Computed values

Task: estimate the PBEsol ΔSCF on HSE06 geometries result for an Al atom (bonded to 4 O at 1.78 to 1.89 Å; 1.9 Å from the defect's centre; 2.9 Å into the amorphous Al2O3 from the interface) at an O vacancy (charge 0; 3.3 Å into the amorphous Al2O3 from the interface) in a stack of amorphous Al₂O₃ on an amorphous In₃GaZn₂O₈ substrate (remark: atoms' shifts narrowly missed their lab check; one small model of the interface; the frozen core made Al's shifts 12% off in test molecules).
Answer: Al 2p chemical shift from the average binding energy in the bulk-like region of the amorphous Al₂O₃ in the absence of the defect -0.47 eV, initial-state (IS) core-level shift ΔEIS of Al 2p, with the mean binding energy inside the defect-free amorphous Al₂O₃ taken as zero 0.14 eV and final-state term in ΔEB(Al 2p), taking the interior mean of the defect-free amorphous Al₂O₃ as zero -0.61 eV

Q: What does HSE06 give for the Ti-Si pair (Ti_Hf–Si_Hf) in hafnon (HfO₄Si) (most stable geometry for each charge state) (remark: not checked against measurements)?
A: The relaxation volume in charge state +1 with the Fermi level at the valence band maximum is -16.1 Å^3 and the V_rel (q = +1, EF = CBM) is -12.1 Å^3.

Task: estimate the PBEsol result for the tetragonal polymorph of ZrO₂ (P42/nmc) with 6.25% of its cation sites taken by Zn and 6.25% by Mo (unstressed, disorder represented by a single Zr₂₈Zn₂Mo₂O₆₄ quasirandom cell) (remark: not checked against measurements; the tetragonal cell is distorted, and is tetragonal only on average; the cell is held, and may deform if free).
Answer: mean optical dielectric constant 5.65

Task: estimate the HSE06 result for a Ga vacancy near the interface of SiO2 on the polar faces of Al0.25Ga0.75N (5.8 Å into the Al0.25Ga0.75N from interface 1, the metal face, (0001), of Al0.25Ga0.75N against SiO2, at a site bonded to 4 N) (remark: one site in one model; a broken-symmetry spin state; this method missed its lab check).
Answer: 14N isotropic hyperfine interaction at the main spin-bearing atom, charge state 0 33.9 MHz

Q: What does DD-PBE0 on HSE06 geometries give for a N-on-B antisite in hexagonal BN (at the measured lattice, charge +1, spin 1/2, about D3h symmetry, nucleus: N with 3 B at 1.42 to 1.46 Å, 2.89 Å from the atom with the most spin, mean of 3 alike)?
A: The a_iso(¹⁴N) is 1.04 MHz, the ¹⁴N anisotropic hyperfine constant b (A∥ = a + 2b) is 1.34 MHz, the CQ(¹⁴N) is 0.16 MHz and the Voronoi atomic spin population ρ is 0.025 electrons.

Task: estimate the rev-vdW-DF2 result for the reaction TaI5(g) + (CH3)2NNH2(g) → TaN(s) + HCN(g) + 2 H2(g) + 5/2 I2(g) + CH3(g) (remark: this method missed its lab check, putting depositions too far uphill).
Answer: electronic energy change of the reaction, ΔE 3.90 eV, Gibbs free energy of reaction at 200 °C and 1 bar partial pressure of each gas 0.34 eV, Gibbs free energy of reaction at 300 °C and 1 bar partial pressure of each gas -0.25 eV and Gibbs free energy of reaction at 400 °C and 1 bar partial pressure of each gas -0.84 eV

Task: estimate the ωB97M-V/SMD//B3LYP-D4 result for the first intermediate in the aqueous cleavage of the Si-Si bond of SiH(OSiH3)2-SiH3 (a cluster model of silicon's native oxide) by NH2O⁻ (3 further explicit waters, etchant at 1 mol/L, associative path; at this point: adduct).
Answer: WBI(Si–Si_leaving) 0.89, IAO-derived charge of the silicon center 1.21 e and IAO partial charge of the leaving silicon atom 0.29 e

Task: estimate the PBEsol result for a cluster of 3 tin atoms on the bare (001) face of C54 TiSi₂ (lowest total energy among the structures sampled, no cluster-surface reaction) (remark: the same calculation in r2SCAN+rVV10 missed its lab check; rests on an intact structure that is metastable against reacting with the surface; the thin slab distorts; the surface is metastable, as it has a lower form).
Answer: island binding energy per atom with respect to well-separated adatoms (> 0 if bound) -0.08 eV and E_detach (one atom to an isolated adatom) -0.21 eV

Task: estimate the r2SCAN+rVV10 result for Mg-Sn codoped zincblende GaN with 16.7% and 16.7% of the cations replaced, respectively (unstressed, disorder represented by a single Ga₃₂Mg₈Sn₈N₄₈ quasirandom cell) (remark: the same calculation in HSE06 missed its lab check).
Answer: calculated bandgap energy (counting any defect levels) 1.4 eV

Q: What does r2SCAN give for V-doped Cu Σ5 (310)[001] symmetric tilt grain boundary (fcc) (solute coverage of one atom per 0.81 nm²) (remark: not checked against measurements)?
A: The segregation energy to the free surface, referenced to a substitutional solute in bulk Cu, most favourable site on either fracture surface (negative favours segregation) is -0.14 eV.

Q: What does HSE06//r2SCAN+rVV10 give for initially bare m-WO₃(001) at an oxygen replacement density of 2.8 nm⁻², with 2 Cl taking the place of each O (lateral cell area of 1.08 nm²)?
A: The highest occupied state of the slab's upper half relative to the vacuum level is -8.60 eV and the lowest unoccupied eigenvalue of the upper half of the slab, aligned to the vacuum level is -6.48 eV.

Q: What does ωB97M-V/C-PCM//B3LYP-D4 give for the attack of F⁻(aq) that cleaves the Zr–O linkage in Zr(OH)₃–OSi(OH)₃ (a molecular model of zirconium silicate) (with 3 extra explicit water molecules and 1 M etchant, route where the new group first attaches to the metal) (remark: this method missed its lab check; includes the metal's uptake of water; the metal may hold too few waters; forms with a further bridge, which can be much lower, were left out)?
A: The free energy of activation for step 1 (Zr-O bond rupture with Zr-F bond formation) relative to the separate reactants at 25 °C is -40.3 kJ mol⁻¹.

Q: What does r2SCAN+rVV10 give for the reaction 1/2 F2(g) → F(surface) on GaAs(110) + 5.9 F/nm² (adsorbed on the bare surface) (lateral cell area of 1.35 nm²) (remark: this method missed its lab check on metals; a rebuilt layer, which a real surface needn't reach)?
A: The mean reaction energy between zero coverage and this coverage is -3.61 eV and the ΔEr averaged over the coverage interval starting at 4.4 nm⁻² and ending at this coverage is -3.84 eV.

Q: What does HSE06 give for the Zn-Mg pair (Zn_Al–Mg_Al) in corundum (Al₂O₃) (charge 0, spin 1, about C1 symmetry, nucleus: O with 3 Al at 1.87 to 2.00 Å and 1 Zn at 2.05 Å, 2.63 Å from the atom with the most spin)?
A: The ¹⁷O HFC principal value Aii (lowest in magnitude) is 3.06 MHz, the ¹⁷O A-tensor eigenvalue of intermediate magnitude is 3.34 MHz, the ¹⁷O A-tensor eigenvalue of largest magnitude is -39.3 MHz and the core spin-polarisation contribution to A_iso(¹⁷O) is 11.8 MHz.

Task: estimate the rev-vdW-DF2 result for the band of the antisymmetric Si-Cl stretch of Cl bonded to Si (2 modes per cell) at the reacting site after the step O-H* + O-Si(SiCl3)Cl2* → (O)2Si(SiCl3)Cl* + HCl (earlier: Si2Cl6 binds at O-H and loses Cl as HCl; SiCl3 = trichlorosilyl) on a-InGaZnO₄ (6.9 OH/nm²) (lateral cell size 1.2 nm²) (remark: such values missed their lab check in r2SCAN+rVV10; one small patch, and a learned potential made the glass; the product may have lower forms).
Answer: intensity-weighted band centre (harmonic) 554 cm-1

Q: What does r2SCAN + T-matrix and Boltzmann transport give for Sb-site N in GaSb-I (uncharged defects at 1E20/cm3, 300 K, relaxation-time approx.) (remark: this method missed its lab check)?
A: The frequency up to which the spectral thermal conductivity integrates to 50% of κ_lat is 1.0 THz and the Λph at 50% cumulative κph is 570 nm.